Simulation summary

When MnRe2O8 (P-3m1) (+1% biaxial strain in the (0001) plane) is calculated with DFT-PBEsol (remark: not the ground state), the total magnetic moment per atom is 0.45 μB per atom.
We ran N12 on Sn2CdHgTe4 (P2/m, monoclinic) (remark: doubtful: it includes the strain energy of another functional's geometry) and found that its enthalpy of formation is -0.17 eV/atom.